PBEsol ΔSCF on r²SCAN+rVV10 geometries gives a Si atom (in C5H16NSi2; bonded to N and 2 C, and to N of the surface) of reacted SiMe3(NHSiMe3) (split into C5H16NSi2 (on N and Si) and CH3 (on Si)) on bare β-Si3N4(0001) (coverage 0.67 per nm²) (remark: its lab check passed, but had no case like this; the surface is metastable, as it has a lower form; other products may be lower) a Si 2p3/2 binding energy (referenced to the vacuum level of the adsorbate-free surface, calibrated to one measured line) of 107.00 eV and a Si 2p3/2 binding energy shift relative to the substrate peak of 0.27 eV.

PBEsol ΔSCF on r²SCAN+rVV10 geometries gives a surface Si atom (bonded to 2 Si and Ge, and to N of the adsorbate; 0.6 Å below the adsorbate-free surface's top heavy atom) beside intact adsorbed HNMe2 on clean, dimerized Si₀.₅Ge₀.₅(100) with p(2x2) dimer buckling (coverage 0.82 per nm²) (remark: one random arrangement of the alloy) a Si 2p3/2 binding energy (referenced to the vacuum level of the adsorbate-free surface, calibrated to one measured line) of 104.82 eV and a Si 2p3/2 binding energy shift relative to the substrate peak of 0.53 eV.